DFT results

r²SCAN gives the rhombohedral Mo3Ta4 (11-20) surface (space group R3m) (6.8 Å slab) an electronic DOS in a window of about ±0.2 eV centered on the Fermi energy of 0.977 states/eV per atom.

r²SCAN gives the tetragonal CoRu3WSi5 (110) surface (space group P4mm) (4.1 Å slab) a work function of 4.8 eV.

HSE06 predicts that the tetragonal RuMn4Hf5 (110) surface (space group P4/mmm) (8.9 Å slab) has a work function of 4.3 eV.

r²SCAN gives a neutral vacant silver site (Va_Ag) (site 1 of 3) in orthorhombic Ag3Ba5 (space group Fmmm) (Ba-rich case, periodic cell with 32 atoms) an E_form of 0.3 eV.

MACE-MPA-0 (machine-learned potential) gives the tetragonal ordered Hf0.5Ti1.5Mn (101) surface (space group P4/mmm) (8.6 Å slab) an E_surf of 2.0 J m⁻².

HSE06 predicts that a neutral vacant aluminum site (Va_Al) (site 6 of 6) in rhombohedral Al6InSb7 (space group R3m) (42-atom supercell) (remark: doubtful) has a calculated largest spacing between adjacent energy levels near the Fermi level of 0.754 eV, a net magnetic moment of the simulation cell (spin only) of 0.500 μB and a maximum local spin moment of 0.134 μB.

r²SCAN predicts that substitutional bromine on the selenium site (Br_Se) in a sheet of ZnSnSSe (with 11.1% bromine) (remark: doubtful) has a work function of 4.3 eV.

PET-OMAD-S (machine-learned potential) gives Y3Au2Zn3 (space group Cmcm) a formation energy of -0.6 eV/atom.

LDA gives a 2D form of trigonal Hf2TiS6 (space group P-31m) (2 layers thick) an electron affinity of 5.8 eV.

SOGGA gives a (10-10) slab of Ga3Zn6Sr2 (film thickness ~13 Å, plane indexed on the ordered lattice, In replacing the outermost Ga atoms) an electronic DOS in a window of about ±0.2 eV centered on the Fermi energy of 0.398 states/eV per atom.

r²SCAN gives substitutional chlorine on the nitrogen site (Cl_N) in w-boron nitride (space group P63mc) (with 6.25% chlorine) (remark: doubtful: the cells may differ in a second way, such as a distortion that only some of them made, so their differences needn't come from the stated change) an a-axis length of 2.611 Å, a lattice parameter c of 4.282 Å, an average distance from the dopant site to its 4 nearest neighbors of 1.956 Å and a relative change in volume per atom of 7.087 %.

HSEsol gives the orthorhombic GaIn2Ba (010) surface (space group Amm2) (7.6 Å slab) a calculated VBM–CBM gap of 0.0 eV.

HISS predicts that the orthorhombic HfCa2O4 (100) surface (space group Pbam) (11.4 Å slab) has a VBM depth below vacuum of 7.2 eV.

rev-vdW-DF2 gives a neutral Sc interstitial in Sc3RuGa3Ge2 (space group P31m) (54-atom cell) an electronic DOS in a window of about ±0.4 eV centered on the Fermi energy of 0.387 states/eV per atom.

optB86b-vdW predicts that an Al substitutional on Bi in skippenite (Bi$_{2}$Se$_{2}$Te) (1 out of 14) (remark: doubtful: it includes the strain energy of another functional's geometry) has a substitutional energy of -0.5 eV.

HSE06 predicts that a neutral La vacancy in CaLaCuSSe2 (space group Cmcm) (36-atom cell, from the pure elements) (remark: doubtful: it includes the strain energy of another functional's geometry) has an E_form of 8.9 eV.